formula, space group, system, theory, remark, result
vapor-phase ligand metathesis of MoO2F2 with AlI3 giving MoO2FI and AlFI2, -, -, CCSD(T)//ωB97X-D3(BJ), not checked against measurements, ΔHr(T = 298 K) -45.1 kJ mol⁻¹
wurtzite ZnO, P63mc, "Hf on Zn's site, charge +2, no free-carrier scattering, 1e20 defects/cm³", PBEsol (partly with r²SCAN force constants) + T-matrix and Boltzmann transport, the same calculation in r2SCAN missed its lab check on dopants that give free carriers; the defect's scattering is probably a little low; the change in the bonds probably reaches beyond the atoms calculated, mean phonon-defect scattering rate at 1.5 THz (force-constant perturbation only) 40 ns⁻¹; mean phonon-defect scattering rate at 2 THz (force-constant perturbation only) 48 ns⁻¹; mean phonon-defect scattering rate at 3 THz (force-constant perturbation only) 37 ns⁻¹; mean phonon-defect scattering rate at 4 THz (force-constant perturbation only) 32 ns⁻¹
adsorbed CCH2CH2C on Ir(211), -, -, r²SCAN+rVV10//rev-vdW-DF2, the same calculation in rev-vdW-DF2 missed its lab check, energy of formation from CH4(g) and H2(g) 2.74 eV
Q³ α-cristobalite SiO2(101) surface (4.9 SiOH nm⁻²), -, "band of the O-H stretch of OH bonded to Hf (the highest in wavenumber of 3 such; one mode per cell) at the reacting site before the step Hf-O-H* + ZrCl4 → Hf-O-ZrCl3* + HCl (earlier: HfCl4 binds at O-H and loses Cl as HCl, then H2O replaces the grafted group's Cl with OH, releasing HCl (three times)), supercell cross-section 1.6 nm²", PBEsol, -, average length of the stretching bonds 0.964 Å
the gas-phase dissociative electron attachment e⁻ + AlH2(NEt2) → AlH2⁻ + NEt2, -, -, CCSD(T)//ωB97X-D3(BJ), not checked against measurements, thermodynamic energy threshold E_thr at 0 K 2.96 eV
h-BN, -, vanadium dopant on a B site, r²SCAN+rVV10 with HSE06 band edges, such peaks were too low in GaN; this method missed its lab check on levels, emission peak energy for radiative electron capture in charge state +1 2.86 eV
Al, No. 225, "(111) cleavage through a layer of substitutional Hf on Al sites, 3.63 Hf atoms/nm² (1 per 4 primitive surface cells), charge-neutral supercell, cleaved between atomic layers 2.30 Å apart", RPBE on rescaled r²SCAN geometries, the same calculation in r2SCAN missed its lab check, "change in relaxed cleavage energy per hafnium atom (energy of segregation from the crystal to the cleaved surface, negative means embrittlement) 0.32 eV; relaxed (W_sep − W_sep,pure)/W_sep,pure 11.9 %"
bare RuAl(110), -, "surface Ru atom (bonded to 6 Al and 4 Ru, and to 2 C and Ru of the adsorbate; 0.3 Å above the adsorbate-free surface's top heavy atom; one of 2 alike) beside intact adsorbed (2,4-dimethylpentadienyl)(ethylcyclopentadienyl)ruthenium, coverage 1.00 per nm²", RPBE ΔSCF on r²SCAN+rVV10 geometries, "its lab check passed, but had no case like this; partly dissociated, with a bond stretched by over 18%", Ru 3d5/2 core-level shift with respect to the substrate line 0.52 eV
non-crystalline In–Ga–Zn oxide with [In]:[Ga]:[Zn] = 2:1:2, -, "O atom (bonded to 1 In, 1 Ga and 1 Zn at 1.82 to 2.19 Å), quenched, defect-free, sample ID 1", r²SCAN, such values missed their lab check; a learned potential made the glass, oxygen-17 quadrupolar coupling C_Q -3.54 MHz; EFG tensor asymmetry 0.46
non-crystalline In–Ga–Zn oxide with [In]:[Ga]:[Zn] = 10:1:1, -, "In atom (bonded to 6 O; 3.86 Å from the defect) at interstitial H (charge -1; as H on metal; nearest metals In at 1.8 Å, In at 2.1 Å, In at 2.8 Å, In at 2.8 Å and In at 2.8 Å)", HSE06 on r²SCAN geometries, "such values missed their lab check, which had only other elements; a learned potential made the glass; usually not the lowest form at this charge", ¹¹⁵In quadrupolar coupling constant C_Q 126 MHz
wurtzite BeO, -, "P dopant on a Be site, using elemental reference phases for the atomic chemical potentials", r²SCAN with HSE06 band edges, not checked against measurements, energy of defect formation with the Fermi level at the gap centre 9.36 eV; most stable charge state with the Fermi level at midgap 1 e
a free-standing (001) film of 6 cation layers cut from β (C2/m) Ga2O3, -, "indexed on a 12.2 × 3.0 × 5.8 Å cell, at +2% biaxial strain, bare", r²SCAN+rVV10, not checked against measurements, average nearest-neighbour bond length in cation plane 1 counted inwards from the surface (mean of upper and lower faces) 1.850 Å; average nearest-neighbour bond length in cation plane 2 counted inwards from the surface (mean of upper and lower faces) 1.884 Å; average nearest-neighbour bond length in cation plane 3 counted inwards from the surface (mean of upper and lower faces) 1.939 Å
gaseous IrBr(CO)3⁺, -, "doublet, cation of: bromotricarbonyliridium", ωB97X-D3(BJ), -, minimum stockholder (Hirshfeld) spin population summed over C and O of one carbonyl ligand 0.00; max. Hirshfeld spin population per carbonyl ligand 0.04
"Gd–Ge co-doped polar o-phase Hf0.5Zr0.5O2 (Pca2_1) with Gd on 6.25% and Ge on 3.12% of cation sites, compensated by vacancies on 1.56% of O sites", -, "σ = 0, one Zr15Hf14Gd2GeO63 SQS supercell, coherent polarization reversal with polar/spacer layer exchange", HSE06 on r²SCAN+rVV10 geometries, not checked against measurements, ΔEsw (switching barrier) 34.1 meV per formula unit
AuAl, No. 11, "Au self-interstitial, β = 92°", PBEsol + dilute-defect thermodynamics, not checked against measurements, effective defect formation energy in the stoichiometric compound at low temperature 1.73 eV
gas-phase reaction InF3(PMe3) → InF3 + PMe3, -, -, a collision-limit estimate on CCSD(T)//PBE0-D3(BJ), not checked against measurements, "log10 k∞ (s⁻¹), upper bound, 200 °C 0.2; log10 k∞ (s⁻¹), upper bound, 300 °C 3.1; log10 k∞ (s⁻¹), upper bound, 400 °C 5.2"
Σ3 [1-10] asymmetric tilt grain boundary joining the (11-1) and (-1-15) planes in rocksalt MgO, -, -, PBEsol, "from thin grains and few k-points, so it can be tenths of an eV off; the two grains' band edges are offset, which narrows the gap", EHO − E_VBM(bulk) 0.19 eV; lowest unoccupied state relative to the bulk CB minimum -1.18 eV
reaction RhCl3* + Si* → RhCl2* + SiCl* on Si-terminated MnP-type RhSi(011) (axes b < a < c), -, -, optB88-vdW//rev-vdW-DF2, "the same calculation in rev-vdW-DF2 missed its lab check; the saddle has no imaginary mode on a rigid slab; the barrier may be too low, as DFT didn't follow the whole path", E_act vs. separately adsorbed reactants 0.24 eV
NiAl, No. 221, Mn dopant on an Al site, PBEsol + defect scattering theory, not checked against measurements, residual resistivity per atomic percent in the dilute limit 3.52 μΩ cm per at.%
zinc-blende GeSi, -, "Ta dopant on a Ge site, modeled as ordered, net defect charge -1 e, N↑ − N↓ = 2, scattering by free carriers omitted", r²SCAN + T-matrix and Boltzmann transport, "this method missed its lab check on dopants that give free carriers; leaves out scattering by the defect's spin or reorientation; the real, disordered material conducts heat much less well", critical defect concentration for a 10% drop in κL at 300 K 1.3e+18 cm^-3; critical defect concentration for a 50% drop in κL at 300 K 2.6e+19 cm^-3
amorphous HfO2 with 6.7 OH/nm², -, "reaction O-[C4H12NSi]* + HfCp2Cl2 → O-Hf(C5H5)2Cl* + [C4H12NSi]Cl (HfCp2Cl2 = dichlorobis(cyclopentadienyl)hafnium) at a full inhibitor layer of bis(dimethylamino)dimethylsilane (bound by SiMe2(NMe2)2 + H* → SiC4H12N* + C2H7N; 1.7 per nm²), less one molecule per cell,, supercell area 1.19 nm², p_gas = 10 Pa", transition-state theory on ωB97M-V//r²SCAN+rVV10, not checked against measurements; an unconfirmed saddle; one patch of a glass that a learned potential made; with estimated vibrations, log10[k(250 °C)/s⁻¹] for the adsorbed precursor state reacting -9.3
amorphous SiCN:H with a hydrogen content of 39 at.% (simulation cell Si36N22C28H54), -, "reaction Si-H + H2O → Si-OH + H2 of one molecule with one Si-H bond, at one 1.48 Å bond picked for a low product, with the attacked Si bonded to 2 H, 1 N and 1 C, and the leaving H to 1 Si", r²SCAN on r²SCAN+rVV10 geometries, not checked against measurements; the glass is a bond-switching model, pre-reactive complex energy relative to the separated reactants (free molecule and empty glass) -0.25 eV
amorphous In-Zn oxide (In:Zn = 1:2), -, "O atom (neighbours Zn at 1.95 Å (which has 4 O), Zn at 1.95 Å (3 O), Zn at 2.07 Å (4 O), In at 2.09 Å (5 O); 2.42 Å from the defect) at interstitial H (charge 0; as H on metal; nearest metals Zn at 1.7 Å, Zn at 1.8 Å, In at 2.8 Å, Zn at 2.9 Å and Zn at 3.3 Å)", LAK on r²SCAN geometries, a learned potential made the glass; the structure isn't a minimum in HSE06; this form is never the stable one in HSE06, l = 0 component of the spin population in the atom's PAW augmentation sphere 0.003 electrons; p-electron spin moment of the atom within its PAW sphere 0.089 electrons
amorphous In-Ga-Zn oxide (In:Ga:Zn = 2:1:3), -, "H atom (neighbours Zn at 1.59 Å (which has 3 O), Zn at 1.65 Å (4 O); nearest O at 2.34 and 2.52 Å) at interstitial H (charge -1; as H on metal; nearest metals Zn at 1.6 Å, Zn at 1.7 Å, In at 2.9 Å, In at 3.1 Å and Zn at 3.3 Å)", r²SCAN, "such values missed their lab check, which had only other elements; a learned potential made the glass; usually not the lowest form at this charge", quadrupolar coupling C_Q(²H) 0.076 MHz; EFG tensor asymmetry 0.38